Within SevenNet-l3i5 (machine-learned potential), monoclinic HfO$_{6}$S$_{2}$TiZr$_{2}$ (C2) (remark: doubtful: the cell and its end members may not have kept one structure) is found to have an energy relative to the composition-weighted average of HfZr$_{2}$TiO$_{8}$ and HfZr$_{2}$TiS$_{8}$ in their C222 forms of 191.2 meV per atom.